At the PET-MAD-S 1.6 (machine-learned potential) level, KLaSTe (space group R3m) shows an E$_{form}$ of -2.0 eV/atom.
According to HSE06 hybrid DFT, MoS$_{3}$ (space group Imma) (-1% equibiaxial strain in (001)) has a theoretical band-gap energy of 0.0 eV.
According to evGW0@r²SCAN, Na$_{2}$Li$_{2}$Zn$_{2}$SeS$_{3}$ (space group Cm) has a theoretical band-gap energy of 3.4 eV.
At the DFT (PBEsol) level, Ta2VC3 (space group P4/mmm) shows a min. optical phonon freq. at Γ (imag. as negative) of 83.24 cm^-1.
At the HSE06 hybrid DFT level, Sc3AgAl3Ge2 (space group P-62m) shows a N(E) within ~0.2 eV of E$_{F}$ of 0.429 states/eV per atom.
At the HSE06 hybrid DFT level, Pb$_{2}$Zn$_{2}$S$_{3}$Te (space group R3m) shows a m$_{e}$* of 0.75 m_0.
At the PET-OMAD-S (machine-learned potential) level, MgGeN$_{2}$ (space group R$\bar{3}$m) (+3% equibiaxial strain in (10$\bar{1}$0)) shows a mean atomic volume of 10 A^3/atom.
According to r²SCAN+D3(BJ)-ATM, YScGa$_{2}$N$_{4}$ (space group P4mm) (remark: doubtful) has a ⟨ε$_{∞}$⟩ of 8.484 and a n$_{avg}$ (long-wavelength limit, mean over directions) of 2.913.
According to MS1, PbSiC (space group P-3m1) has a N(E) within ~0.2 eV of E$_{F}$ of 0.344 states/eV per atom.
According to DFT (PBEsol), Cu6GaGe (space group P-6m2) (on the lattice of Cu6SnGe) has a ρ(300 K) of 9 uOhm cm.
At the DFT-LDA level, YAlN$_{2}$ (space group C2/m) shows a min. optical phonon freq. at Γ (imag. as negative) of 159.3 cm^-1.
At the DFT (PBEsol) level, RbK2InCl4 (space group P2/m) shows an E$_{form}$ of -1.7 eV/atom.
At the rev-vdW-DF2 level, tau-MnAl (-2.4% equibiaxial strain in (110)) (remark: without LO-TO splitting) shows a highest optical phonon frequency at Γ of 358 cm^-1.
According to r2SCAN meta-GGA, In$_{3}$NAs$_{2}$ (space group P3m1) (-1% equibiaxial strain in (10$\bar{1}$0)) (remark: without LO-TO splitting) has a highest optical phonon frequency at Γ of 502 cm^-1.
According to r2SCAN meta-GGA, rhombohedral CsNa2RhCl6 (space group #148) has a static dielectric constant κ of 5.
At the EAM (force field) level, TaAuCu (space group P$\bar{6}$m2) shows a mean atomic volume of 16 A^3/atom.
According to PET-OMat-S (machine-learned potential), Ta$_{2}$AuSi (space group P4/mmm) has a mean atomic volume of 16 A^3/atom.
At the r2SCAN meta-GGA level, chalcopyrite MgSiP$_{2}$ shows a min. optical phonon freq. at Γ (imag. as negative) of 133.2 cm^-1, a directionally averaged lattice thermal conductivity κ$_{L}$ at 300 K of 27.28 W/mK, a lattice thermal conductivity perpendicular to the c axis at 300 K of 27.43 W/mK, a lattice contribution to the c-axis thermal conductivity at 300 K of 26.96 W/mK and a directionally averaged lattice thermal conductivity at 300 K without isotope scattering of 27.94 W/mK.
According to HSE06 hybrid DFT, K$_{4}$Na$_{2}$PAs (space group P$\bar{6}$m2) (using the K$_{4}$Na$_{2}$PSb cell parameters) has a theoretical band-gap energy of 0.6 eV.
According to PET-OMat-S (machine-learned potential), MoCu3Zn2 (space group P4/mmm) has an elastic stiffness c44 of 86.26 GPa, a Hill-averaged Poisson ratio of 0.352, an aggregate compressional wave velocity V$_{P}$ of 4.706 km s⁻¹, a polycrystalline transverse sound velocity of 2.247 km s⁻¹ and a Debye temperature Θ$_{D}$ from the average sound velocity of 318.6 K.
At the r²SCAN+D3(BJ)-ATM level, TlZnInI$_{2}$Br$_{4}$ (space group C2) shows a theoretical band-gap energy of 2.4 eV.
At the r2SCAN meta-GGA level, ScPtC$_{2}$ (space group P4/nmm) (using the ScCoC$_{2}$ cell parameters) shows a N(E) within ~0.2 eV of E$_{F}$ of 0.201 states/eV per atom.
According to DFT (PBEsol), TaVIr$_{2}$O$_{8}$ (space group Immm) (+1% biaxial strain in (001), no Poisson relaxation) (remark: without LO-TO splitting) has a highest optical phonon frequency at Γ of 778 cm^-1.
At the Stillinger-Weber (force field) level, Cd$_{4}$HgS$_{3}$Se$_{2}$ (space group Imm2) shows a mean atomic volume of 26 A^3/atom.